First-principles data

Calculations on CH3CHCH2* dissociation to CH3CHCH* + H* at the (211) surface of rhodium with harmonic transition-state theory on RPBE//rev-vdW-DF2 yield a lg(k_fwd/s⁻¹) at 200 °C of 9.8, a lg(k_fwd/s⁻¹) at 300 °C of 10.4, a lg(k_fwd/s⁻¹) at 400 °C of 10.8, a log10 of the backward rate constant in site⁻¹ s⁻¹ at 300 °C and unit coverages of 8.7 and a base-10 logarithm of the reactive sticking coefficient at 300 °C of -0.5.